When PbAlF<sub>5</sub> (space group P4/nmm) is calculated with r2SCAN+rVV10, the G is 46 GPa and the Young modulus is 119 GPa.